Relaxed structures from a DFT study of Ti substituting for Si at the Σ11 (113)[1-10] symmetric tilt grain boundary in fluorite NiSi2

They can include metastable forms and reference structures, such as a clean host or a free molecule. Learned potentials proposed many of the starting structures, and made any amorphous part.

A slab (42 Ni and 84 Si atoms), relaxed in r2SCAN with the first 21 atoms held:
126
Lattice="5.7128 -6.3158 0 5.7128 6.3158 0 0 0 35.05" pbc="T T F"
Ni 3.911 -2.376 16.39
Ni 7.72 -2.376 16.39
Ni 5.816 3.94 16.39
Si 3.719 -0.104 16.989
Si 7.528 -0.104 16.989
Si 5.624 6.212 16.989
Si 3.239 -3.394 18.323
Si 7.047 -3.394 18.323
Si 5.179 -1.893 18.329
Si 8.988 -1.893 18.329
Ni 1.791 0.472 18.328
Ni 5.599 0.472 18.328
Ni 9.408 0.472 18.328
Si 5.143 2.922 18.323
Si 7.084 4.423 18.329
Si 3.718 -0.099 19.673
Si 7.527 -0.099 19.673
Si 5.623 6.217 19.673
Ni 3.9 -2.373 20.252
Ni 7.709 -2.373 20.252
Ni 5.804 3.943 20.252
Si 5.751 -2.813 6.495
Si 3.847 3.503 6.495
Si 7.655 3.502 6.495
Ni 1.943 -0.481 6.908
Ni 5.752 -0.481 6.908
Ni 9.56 -0.481 6.908
Si 1.937 1.876 7.083
Si 5.746 1.876 7.083
Si 9.554 1.876 7.083
Si 5.752 -6.228 7.938
Si 3.848 0.087 7.938
Si 7.657 0.088 7.938
Ni 5.747 -3.956 8.575
Ni 3.843 2.359 8.574
Ni 7.651 2.36 8.574
Si 1.941 -1.659 8.81
Si 5.749 -1.659 8.81
Si 9.558 -1.659 8.81
Si 3.843 -3.404 9.694
Si 7.651 -3.404 9.694
Si 5.747 2.912 9.694
Ni 3.846 -1.089 10.037
Ni 7.655 -1.089 10.037
Ni 5.75 5.227 10.036
Si 5.743 -5.141 10.488
Si 3.838 1.174 10.488
Si 7.647 1.174 10.488
Si 1.941 -0.551 11.231
Si 5.75 -0.55 11.231
Si 9.559 -0.551 11.231
Ni 1.932 1.725 11.745
Ni 5.74 1.725 11.744
Ni 9.549 1.725 11.744
Si 3.851 -2.285 12.03
Si 7.659 -2.285 12.03
Si 5.755 4.031 12.03
Si 5.74 -4.032 12.956
Si 3.836 2.284 12.956
Si 7.645 2.284 12.956
Ni 1.946 -1.725 13.212
Ni 5.755 -1.725 13.212
Ni 9.564 -1.725 13.213
Si 1.933 0.534 13.732
Si 5.741 0.533 13.731
Si 9.549 0.534 13.732
Si 3.848 -1.197 14.479
Si 7.656 -1.197 14.479
Si 5.752 5.119 14.479
Ni 5.734 -5.239 14.959
Ni 3.83 1.076 14.958
Ni 7.638 1.076 14.96
Si 5.787 -2.892 15.27
Si 3.883 3.423 15.27
Si 7.692 3.424 15.27
Si 1.905 1.607 16.232
Si 5.713 1.607 16.232
Si 9.523 1.608 16.232
Si 1.91 1.614 20.423
Si 5.697 1.614 20.426
Si 9.517 1.616 20.43
Si 5.774 -2.889 21.38
Si 3.869 3.405 21.385
Si 7.681 3.426 21.369
Ni 5.749 -5.224 21.703
Ni 3.826 1.083 21.715
Ni 7.616 1.093 21.698
Si 3.833 -1.193 22.165
Si 7.618 -1.182 22.153
Si 5.736 5.133 22.153
Si 9.54 0.557 22.909
Si 5.722 0.549 22.972
Si 1.946 0.561 22.983
Ni 1.928 -1.726 23.397
Ni 5.731 -1.736 23.43
Ni 9.528 -1.713 23.371
Si 5.763 -4.028 23.711
Si 7.611 2.295 23.707
Si 3.832 2.28 23.774
Si 5.709 3.994 24.533
Si 7.668 -2.272 24.592
Si 3.819 -2.234 24.662
Ni 9.536 1.796 24.861
Ni 1.929 1.746 25.014
Ni 5.753 1.719 24.979
Si 9.521 -0.492 25.322
Si 1.973 -0.565 25.382
Si 5.717 -0.574 25.395
Si 5.68 -5.138 26.077
Si 7.692 1.273 26.175
Ni 5.706 5.27 26.368
Ni 7.67 -0.976 26.5
Ni 3.834 -1.151 26.701
Si 3.936 -3.461 27.032
Si 7.691 -3.171 26.961
Si 5.757 3.101 26.96
Si 5.032 0.793 27.347
Si 2.569 0.822 27.43
Si 9.568 -1.48 27.83
Si 5.833 -1.711 27.906
Si 1.724 -1.525 27.931
Ni 5.913 -4.075 28.011
Ni 7.683 2.527 28.043
Ni 3.846 2.584 28.007
Si 7.151 0.269 28.51
Si 5.713 -6.304 28.553

A slab (42 Ni, 83 Si and 1 Ti atoms), relaxed in r2SCAN with the first 21 atoms held:
126
Lattice="5.7128 -6.3158 0 5.7128 6.3158 0 0 0 35.05" pbc="T T F"
Ni 3.911 -2.376 16.39
Ni 7.72 -2.376 16.39
Ni 5.816 3.94 16.39
Si 3.719 -0.104 16.989
Si 7.528 -0.104 16.989
Si 5.624 6.212 16.989
Si 3.239 -3.394 18.323
Si 7.047 -3.394 18.323
Si 5.179 -1.893 18.329
Si 8.988 -1.893 18.329
Ni 1.791 0.472 18.328
Ni 5.599 0.472 18.328
Ni 9.408 0.472 18.328
Si 5.143 2.922 18.323
Si 7.084 4.423 18.329
Si 3.718 -0.099 19.673
Si 7.527 -0.099 19.673
Si 5.623 6.217 19.673
Ni 3.9 -2.373 20.252
Ni 7.709 -2.373 20.252
Ni 5.804 3.943 20.252
Si 5.75 -2.815 6.496
Si 3.846 3.501 6.496
Si 7.655 3.501 6.495
Ni 1.942 -0.482 6.908
Ni 5.751 -0.482 6.908
Ni 9.56 -0.482 6.908
Si 1.937 1.875 7.084
Si 5.745 1.875 7.084
Si 9.554 1.875 7.084
Si 5.752 -6.23 7.939
Si 3.847 0.086 7.938
Si 7.656 0.086 7.939
Ni 5.746 -3.958 8.575
Ni 3.842 2.358 8.575
Ni 7.651 2.359 8.575
Si 1.94 -1.66 8.81
Si 5.749 -1.66 8.81
Si 9.557 -1.66 8.81
Si 3.842 -3.405 9.694
Si 7.651 -3.406 9.695
Si 5.747 2.91 9.694
Ni 3.846 -1.09 10.037
Ni 7.654 -1.09 10.037
Ni 5.75 5.226 10.037
Si 5.742 -5.143 10.489
Si 3.838 1.173 10.489
Si 7.646 1.173 10.488
Si 1.941 -0.552 11.231
Si 5.75 -0.551 11.231
Si 9.558 -0.552 11.231
Ni 1.931 1.723 11.746
Ni 5.74 1.724 11.745
Ni 9.548 1.724 11.745
Si 3.85 -2.286 12.03
Si 7.659 -2.286 12.03
Si 5.755 4.03 12.03
Si 5.74 -4.032 12.956
Si 3.836 2.284 12.956
Si 7.644 2.284 12.957
Ni 1.946 -1.725 13.213
Ni 5.755 -1.726 13.212
Ni 9.563 -1.726 13.212
Si 1.933 0.533 13.733
Si 5.742 0.532 13.732
Si 9.549 0.532 13.732
Si 3.847 -1.197 14.479
Si 7.655 -1.197 14.478
Si 5.751 5.119 14.479
Ni 5.734 -5.24 14.959
Ni 3.831 1.076 14.959
Ni 7.639 1.076 14.96
Si 5.787 -2.893 15.27
Si 3.883 3.423 15.27
Si 7.692 3.424 15.27
Si 1.905 1.606 16.232
Si 5.714 1.608 16.233
Si 9.523 1.607 16.232
Si 1.895 1.61 20.421
Si 5.702 1.614 20.426
Si 9.517 1.614 20.426
Si 5.778 -2.886 21.389
Si 3.867 3.429 21.39
Si 7.681 3.42 21.364
Ni 5.728 -5.227 21.698
Ni 3.815 1.089 21.699
Ni 7.629 1.083 21.687
Si 3.846 -1.189 22.166
Si 7.64 -1.194 22.173
Si 5.723 5.128 22.167
Si 5.731 0.537 22.924
Si 9.54 0.538 22.923
Si 1.922 0.558 22.96
Ni 1.93 -1.721 23.391
Ni 5.757 -1.719 23.435
Ni 9.529 -1.719 23.435
Si 5.737 -4.023 23.714
Si 3.814 2.293 23.715
Si 7.632 2.299 23.683
Si 3.83 -2.276 24.583
Si 5.744 4.039 24.585
Si 7.644 -2.274 24.708
Ni 5.737 1.744 24.888
Ni 9.527 1.744 24.887
Ni 1.919 1.756 24.967
Si 1.929 -0.536 25.38
Si 5.763 -0.533 25.418
Si 9.521 -0.534 25.418
Si 5.702 -5.103 26.192
Si 3.851 1.213 26.192
Si 7.634 1.21 26.17
Ni 3.836 -1.067 26.491
Ni 5.734 5.249 26.493
Ni 7.642 -1.049 26.668
Si 3.796 -3.336 26.947
Si 5.771 2.979 26.95
Ti 7.635 -3.428 27.297
Si 5.664 -1.595 27.985
Si 9.609 -1.593 27.989
Si 1.925 -1.487 28.001
Ni 7.641 2.485 28.039
Ni 5.537 -3.993 28.168
Ni 4.022 2.326 28.165
Si 5.712 -6.258 28.561
Si 3.854 0.059 28.56
Si 7.654 0.251 28.569

A slab (42 Ni, 83 Si and 1 Ti atoms), relaxed in r2SCAN with the first 21 atoms held:
126
Lattice="5.7128 -6.3158 0 5.7128 6.3158 0 0 0 35.05" pbc="T T F"
Ni 3.911 -2.376 16.39
Ni 7.72 -2.376 16.39
Ni 5.816 3.94 16.39
Si 3.719 -0.104 16.989
Si 7.528 -0.104 16.989
Si 5.624 6.212 16.989
Si 3.239 -3.394 18.323
Si 7.047 -3.394 18.323
Si 5.179 -1.893 18.329
Si 8.988 -1.893 18.329
Ni 1.791 0.472 18.328
Ni 5.599 0.472 18.328
Ni 9.408 0.472 18.328
Si 5.143 2.922 18.323
Si 7.084 4.423 18.329
Si 3.718 -0.099 19.673
Si 7.527 -0.099 19.673
Si 5.623 6.217 19.673
Ni 3.9 -2.373 20.252
Ni 7.709 -2.373 20.252
Ni 5.804 3.943 20.252
Si 5.619 -2.771 6.533
Si 7.659 3.432 6.501
Si 3.99 3.547 6.53
Ni 1.946 -0.622 6.911
Ni 5.719 -0.458 6.915
Ni 9.6 -0.458 6.914
Ti 1.945 1.897 6.948
Si 5.773 1.875 7.125
Si 9.538 1.875 7.128
Si 0.1 0.106 7.924
Si 3.793 0.108 7.923
Si 7.66 0.045 7.954
Ni 5.741 -3.953 8.575
Ni 7.655 2.31 8.608
Ni 3.857 2.365 8.574
Si 1.944 -1.715 8.835
Si 5.752 -1.657 8.805
Si 9.563 -1.658 8.805
Si 3.843 -3.418 9.71
Si 7.655 -3.419 9.655
Si 5.754 2.899 9.71
Ni 3.853 -1.088 10.027
Ni 7.659 -1.103 10.048
Ni 5.749 5.227 10.029
Si 5.738 -5.14 10.49
Si 3.85 1.176 10.488
Si 7.65 1.153 10.521
Si 5.752 -0.551 11.236
Si 9.563 -0.551 11.237
Si 1.944 -0.547 11.217
Ni 1.936 1.722 11.736
Ni 5.746 1.721 11.766
Ni 9.549 1.72 11.766
Si 3.853 -2.287 12.026
Si 7.663 -2.295 12.026
Si 5.757 4.028 12.028
Si 5.748 -4.034 12.957
Si 3.835 2.282 12.957
Si 7.648 2.283 12.969
Ni 1.949 -1.722 13.201
Ni 5.758 -1.728 13.211
Ni 9.566 -1.728 13.212
Si 1.935 0.534 13.727
Si 5.744 0.528 13.741
Si 9.551 0.529 13.742
Si 3.847 -1.199 14.477
Si 7.657 -1.199 14.477
Si 5.756 5.118 14.478
Ni 5.74 -5.241 14.96
Ni 3.83 1.074 14.96
Ni 7.641 1.073 14.967
Si 5.788 -2.893 15.27
Si 3.882 3.422 15.27
Si 7.691 3.425 15.268
Si 1.908 1.608 16.233
Si 5.714 1.607 16.234
Si 9.526 1.607 16.235
Si 1.895 1.613 20.427
Si 5.703 1.613 20.426
Si 9.512 1.613 20.427
Si 5.775 -2.889 21.382
Si 3.87 3.427 21.382
Si 7.679 3.427 21.382
Ni 5.723 -5.227 21.7
Ni 3.818 1.089 21.7
Ni 7.627 1.089 21.7
Si 3.832 -1.188 22.165
Si 7.64 -1.188 22.165
Si 5.736 5.128 22.165
Si 1.921 0.548 22.94
Si 5.729 0.548 22.939
Si 9.538 0.548 22.939
Ni 1.929 -1.717 23.413
Ni 5.738 -1.717 23.413
Ni 9.546 -1.716 23.413
Si 5.726 -4.016 23.712
Si 3.821 2.3 23.712
Si 7.63 2.3 23.712
Si 3.834 -2.266 24.616
Si 7.642 -2.266 24.616
Si 5.738 4.05 24.616
Ni 1.917 1.759 24.918
Ni 5.726 1.759 24.918
Ni 9.534 1.759 24.918
Si 1.93 -0.529 25.398
Si 5.738 -0.53 25.398
Si 9.546 -0.53 25.398
Si 5.728 -5.104 26.185
Si 3.823 1.211 26.185
Si 7.632 1.211 26.184
Ni 3.834 -1.063 26.527
Ni 7.642 -1.063 26.528
Ni 5.738 5.253 26.527
Si 3.832 -3.354 27.044
Si 7.64 -3.353 27.045
Si 5.736 2.962 27.044
Si 1.925 -1.545 27.978
Si 5.733 -1.545 27.979
Si 9.542 -1.546 27.978
Ni 5.735 -3.908 28.075
Ni 3.831 2.408 28.075
Ni 7.639 2.408 28.074
Si 5.739 -6.204 28.562
Si 3.835 0.112 28.562
Si 7.643 0.113 28.562
